DFT results

We ran DFT (PBE) on ZrGeSi4N8 (R3m) (+1% equibiaxial strain in (11-20)) and found that its volume per atom is 9.9 Å³ per atom.